Calculated properties

When Ti2VO6 in Pmn21 (double counting: following, bands: r2scan, kelvin: 600, wavelength: 633) is calculated with r2SCAN+DMFT at 600 K with no U on the anions, the reflectance at 633 nm by DMFT is 22 %, the absorption coefficient at 633 nm by DMFT is 3.2 per μm, the photon energy at which an insulator's absorption reaches 5 per μm by DMFT is 2.7 eV and the solar absorptance of an insulator's 200 nm film by DMFT is 47 %.
When NbTiO₄ in Pnc2 (double counting: following, bands: r2scan, kelvin: 600, wavelength: 633) is calculated with r2SCAN+DMFT at 600 K with no U on the anions, the reflectance at 633 nm by DMFT is 16 %, the absorption coefficient at 633 nm by DMFT is 6.4 per μm, the photon energy at which an insulator's absorption reaches 5 per μm by DMFT is 0.9 eV and the solar absorptance of an insulator's 200 nm film by DMFT is 60 %.